Simulation summary

formula & system & method & remark & largest displacement of O from its ideal site [Å] \\
\hline
anatase TiO$_2$ co-doped with 1 Sc and 1 P on Ti sites per 8 formula units & energetically most favorable arrangement found, stress-free monoclinic cell (Cm) & r2SCAN+rVV10 & not checked against measurements & 0.66 \\
perovskite SrTiO$_3$:Hf (1 Hf_Ti per 4 f.u.) & commensurately strained (001) thin film on SrRuO$_3$, film space group P4 & r2SCAN+rVV10 & not checked against measurements; functionals give different space groups; for one orientation of the dopants & 0.39 \\
anatase TiO$_2$ co-doped with 1 La and 1 Ta on Ti sites per 16 formula units & relaxed to zero stress, lowest-energy configuration sampled, SG C2 & r2SCAN+rVV10 & not checked against measurements & 0.67 \\
perovskite SrTiO3 with 4 Ca for Sr in 8 formula units & one quasi-random cell, (001) film at 0% biaxial strain, space group Pm & r2SCAN+rVV10 & not checked against measurements; for one orientation of the dopants & 0.39 \\